Calculated properties

Within PBEsol, Ca12Bi2PSb3O3 (Fmm2) is found to have an average bond length from P to its 9 closest atoms of 3.126 angstrom.